Task: estimate the PET-OMAD-S (machine-learned potential) result for a sheet of InSbTe3.
Answer: average in-plane Young's modulus of the sheet 40.72 N/m

Task: estimate the PET-MAD-S 1.6 (machine-learned potential) result for a 2D sheet of ordered Al0.5Ga0.5Se.
Answer: average in-plane Young's modulus of the sheet 73.19 N/m

Q: What does PBE give for a 2D sheet of AlGa5S3Se3?
A: The average in-plane Young's modulus of the sheet is 70.73 N/m.

Q: What does LDA give for a 2D sheet of BiI6Sb?
A: The average in-plane Young's modulus of the sheet is 15.05 N/m.

Q: What does PBE give for a 2D sheet of ordered In0.75Ga0.25Te0.5Se0.25S0.25?
A: The average in-plane Young's modulus of the sheet is 45.70 N/m and the mixing energy relative to isostructural In4Te2SeS and Ga4Te2SeS sheets is 5.860 meV per atom.

Q: What does GFN1-xTB (tight binding) give for a 2D sheet of MoS2?
A: The average in-plane Young's modulus of the sheet is 78.79 N/m.

Task: estimate the PET-MAD-S 1.6 (machine-learned potential) result for a 2D sheet of ordered In0.5Al0.5S0.5Se0.5.
Answer: average in-plane Young's modulus of the sheet 65.68 N/m

Q: What does r2SCAN+D4 give for a 2D sheet of GaSe?
A: The average in-plane Young's modulus of the sheet is 78.84 N/m.

Task: estimate the r2SCAN result for a sheet of Al6Te3SeS2.
Answer: average in-plane Young's modulus of the sheet 70.99 N/m

Q: What does r2SCAN give for a 2D sheet of ordered MgBr1.5Cl0.5?
A: The average in-plane Young's modulus of the sheet is 25.42 N/m and the mixing energy relative to isostructural MgCl2 and MgBr2 sheets is 13.56 meV per atom.

Q: What does PBEsol give for a 2D sheet of Hf2Se6Zr?
A: The average in-plane Young's modulus of the sheet is 67.69 N/m.

Task: estimate the PBEsol result for a 2D sheet of ordered GaTe0.5Se0.5.
Answer: average in-plane Young's modulus of the sheet 63.43 N/m

Task: estimate the PBEsol result for a 2D sheet of SeTeW.
Answer: average in-plane Young's modulus of the sheet 110.8 N/m

Task: estimate the PBEsol result for a 2D sheet of BP.
Answer: average in-plane Young's modulus of the sheet 136.1 N/m

Q: What does PET-MAD-S 1.6+D3(BJ) (machine-learned potential) give for a 2D sheet of HfS6SnZr?
A: The average in-plane Young's modulus of the sheet is 68.44 N/m.

Q: What does SevenNet-0 (machine-learned potential) give for a sheet of CrOCl?
A: The average in-plane Young's modulus of the sheet is 87.70 N/m.

Task: estimate the PET-MAD-S 1.6 (machine-learned potential) result for a 2D sheet of ordered In0.5Ga0.5S0.5Se0.5.
Answer: average in-plane Young's modulus of the sheet 63.90 N/m

Q: What does r2SCAN give for a 2D sheet of Se2W?
A: The average in-plane Young's modulus of the sheet is 124.1 N/m.

Task: estimate the CHGNet 0.3.0 (machine-learned potential) result for a 2D sheet of B3NP2.
Answer: average in-plane Young's modulus of the sheet 61.11 N/m

Task: estimate the PBEsol result for a 2D sheet of GeIPSn.
Answer: average in-plane Young's modulus of the sheet 63.44 N/m

Task: estimate the revPBE+D3(BJ) result for a 2D sheet of AlBP2.
Answer: average in-plane Young's modulus of the sheet 82.74 N/m

Task: estimate the PBEsol result for a 2D sheet of MoSe8W2Zr.
Answer: average in-plane Young's modulus of the sheet 86.18 N/m and mixing energy relative to isostructural WMoSe4 and WZrSe4 sheets 39.66 meV per atom

Q: What does r2SCAN give for a 2D sheet of Hf2S2Se4Zr?
A: The average in-plane Young's modulus of the sheet is 74.52 N/m.

Q: What does Stillinger-Weber (force field) give for a 2D sheet of Mo3S4Se2?
A: The average in-plane Young's modulus of the sheet is 97.05 N/m.

Task: estimate the SevenNet-0 (machine-learned potential) result for a 2D sheet of Cl2Mg.
Answer: average in-plane Young's modulus of the sheet 22.73 N/m

Q: What does PBE give for a 2D sheet of ordered Sn0.25Si0.75SSe?
A: The average in-plane Young's modulus of the sheet is 82.22 N/m.